First-principles data

Ge on Al's site next to Si on Al's site in wurtzite AlN (P63mc) (charge +1, spin 1/2, about Cs symmetry, nucleus: Al with 4 N at 1.88 to 1.90 Å, 3.13 Å from the atom with the most spin, mean of 2 alike) was studied in DD-PBE0 on HSE06 geometries (remark: this charge is never the stable one; the isotropic part lacks core polarization), where its isotropic component of the aluminum-27 hyperfine interaction equals -9.85 MHz and its b(²⁷Al) = (A_∥ − A_iso)/2 equals 0.36 MHz.
N on O's site next to interstitial H in theta-Al2O3 (C2/m) (charge -1, spin 1/2, on the O site with 3 Al at a mean 1.83 Å, about Cs symmetry, nucleus: Al with 4 O at 1.78 to 1.84 Å, 2.18 Å from the atom with the most spin, mean of 2 alike) was studied in DD-PBE0 on HSE06 geometries (remark: this charge is never the stable one; the isotropic part lacks core polarization), where its isotropic component of the aluminum-27 hyperfine interaction equals 247 MHz and its b(²⁷Al) = (A_∥ − A_iso)/2 equals 19.8 MHz.